reaction SiH4* → SiH3* + H* on Ru/Si-terminated CsCl-type RuSi(110) precovered with 8.2 Cl per nm², 0.97 nm² cell | optB88-vdW//rev-vdW-DF2 (remark: the same calculation in rev-vdW-DF2 missed its lab check on clean surfaces' barriers; the surface itself rearranges; the layer rearranges into a lower form than its reference; the layer has a lower arrangement that the search missed; the layer rearranges into a higher form than its reference, and a lower one may exist; the search may have missed a lower arrangement of the layer) | E_a,rev (from separately adsorbed products): 0.14 eV
Si3H8* dissociation into SiH3SiH2SiH2* and H* on Si-terminated Mo3Si(110) with 7.4 preadsorbed Br atoms per nm², 1.35 nm² cell | RPBE//rev-vdW-DF2 (remark: the layer rearranges into a higher form than its reference, and a lower one may exist; only an estimate, as no saddle converged) | E_a,rev (from separately adsorbed products): 0.98 eV | transition-state energy referenced to the vapour-phase reactant: 2.31 eV
HCOOH* decomposition into HCO* and OH* on the Ru(0001) surface carrying 1.9 chd per nm², 1.59 nm² cell, chd: 1,3-cyclohexadiene | optB88-vdW//rev-vdW-DF2 (remark: the same calculation in rev-vdW-DF2 missed its lab check on clean surfaces' barriers; an adsorbed state may be short-lived) | E_a,rev (from separately adsorbed products): 0.80 eV
dissociation of adsorbed AlH(CH3)2 into adsorbed Al(CH3)2 and H on Al/Co-terminated CoAl(110) with 14.3 preadsorbed Al atoms per nm², 0.91 nm² cell | rev-vdW-DF2 (remark: this method missed its lab check on clean surfaces' barriers; an adsorbed state may be short-lived) | E_a,rev (from separately adsorbed products): 0.04 eV
the reaction SiH2I2* → SiH2I* + I* on Co/Si-terminated CoSi(100) precovered with 1.9 (EtCp) per nm², 1.56 nm² cell | optB88-vdW//rev-vdW-DF2 (remark: the same calculation in rev-vdW-DF2 missed its lab check on clean surfaces' barriers; the barrier may be too low, as DFT didn't follow the whole path) | E_a,rev (from separately adsorbed products): 1.40 eV | transition-state energy referenced to the vapour-phase reactant: -1.67 eV
SiH3Cl* dissociation into SiH2Cl* and H* on the Si-terminated (112) surface of tetragonal WSi2 with 12.9 preadsorbed O atoms per nm², 1.24 nm² cell | optB88-vdW//rev-vdW-DF2 (remark: the same calculation in rev-vdW-DF2 missed its lab check on clean surfaces' barriers; the surface itself rearranges; may include a further rebuilding of the surface) | E_a,rev (from separately adsorbed products): 1.41 eV | transition-state energy referenced to the vapour-phase reactant: 0.71 eV
the reaction Si3H8* → SiH3SiHSiH3* + H* on Si-terminated TaSi2(10-12) precovered with 7.9 Br per nm², 1.53 nm² cell | RPBE//rev-vdW-DF2 (remark: the surface itself rearranges; an adsorbed state may be short-lived; the layer has a lower arrangement that the search missed; the layer rearranges into a higher form than its reference, and a lower one may exist; may include a further rebuilding of the surface; only an estimate, as no saddle converged) | E_a,rev (from separately adsorbed products): 1.28 eV
reaction Al(CH3)* → Al* + CH3* on Al/Rh-terminated RhAl(110) precovered with 5.9 Al(CH3) per nm², 1.01 nm² cell | r2SCAN+rVV10//rev-vdW-DF2 (remark: the same calculation in rev-vdW-DF2 missed its lab check on clean surfaces' barriers; the layer rearranges into a higher form than its reference, and a lower one may exist; the barrier may be too high, as the path starts above the reactants' lowest state; the saddle has no imaginary mode on a rigid slab) | E_a,rev (from separately adsorbed products): 0.20 eV
Si2H6* dissociation to 2 SiH3* on the Si-terminated (112) surface of tetragonal MoSi2 with 6.5 Br adatoms per nm², 1.24 nm² cell | r2SCAN+rVV10//rev-vdW-DF2 (remark: the same calculation in rev-vdW-DF2 missed its lab check on clean surfaces' barriers; the surface itself rearranges; the layer rearranges into a higher form than its reference, and a lower one may exist; the layer has a lower arrangement that the search missed; DFT didn't follow the whole path) | E_a,rev (from separately adsorbed products): 1.70 eV
reaction Al(CH3)3* → Al(CH3)2* + CH3* on Al-terminated θ-CuAl2(001) precovered with 1.1 iPr-amd per nm², 1.83 nm² cell, iPr-amd: N,N'-diisopropylacetamidinate | RPBE//rev-vdW-DF2 | E_a,rev (from separately adsorbed products): 0.66 eV | transition-state energy referenced to the vapour-phase reactant: 0.56 eV
H2O* → OH* + H* step on the (111) facet of Ir precovered with 1.9 hfac per nm², 1.61 nm² cell, hfac: hexafluoroacetylacetonate | RPBE//rev-vdW-DF2 (remark: the layer rearranges into a higher form than its reference, and a lower one may exist) | E_a,rev (from separately adsorbed products): 0.53 eV
reaction Ir(PF3)* → Ir* + PF3* on Si-terminated IrSi(011) (axes b < a < c) precovered with 10.2 P per nm², 1.57 nm² cell | rev-vdW-DF2 (remark: this method missed its lab check on clean surfaces' barriers; the surface itself rearranges; the layer rearranges into a higher form than its reference, and a lower one may exist; an adsorbed state may be short-lived) | E_a,rev (from separately adsorbed products): 0.39 eV
reaction SiH3Cl* → SiH2Cl* + H* on Si-terminated MnP-type RhSi(011) (axes b < a < c) precovered with 4.4 PF3 per nm², 1.58 nm² cell | RPBE//rev-vdW-DF2 | E_a,rev (from separately adsorbed products): 0.29 eV
N2O(ads) → N2(ads) + O(ads) on Mo(110) at a CO precoverage of 10.7 nm⁻², 1.12 nm² cell | RPBE//rev-vdW-DF2 (remark: the layer rearranges into a higher form than its reference, and a lower one may exist) | E_a,rev (from separately adsorbed products): 2.53 eV
NH* → H* + N* on NH-precovered Rh(211) (9.4 NH/nm²), 1.07 nm² cell | optB88-vdW//rev-vdW-DF2 (remark: the same calculation in rev-vdW-DF2 missed its lab check on clean surfaces' barriers; the layer rearranges into a higher form than its reference, and a lower one may exist) | E_a,rev (from separately adsorbed products): 0.59 eV
surface reaction SiH2Cl2* → SiHCl2* + H* over PtSi(011), Si-terminated, axes b < a < c, with a preadsorbed Si density of 15.8 per nm², 1.58 nm² cell | r2SCAN+rVV10//rev-vdW-DF2 (remark: the same calculation in rev-vdW-DF2 missed its lab check on clean surfaces' barriers; the surface itself rearranges; the layer rearranges into a higher form than its reference, and a lower one may exist; the layer rearranges into a lower form than its reference; an adsorbed state may be short-lived; the search may have missed a lower arrangement of the layer) | E_a,rev (from separately adsorbed products): 1.62 eV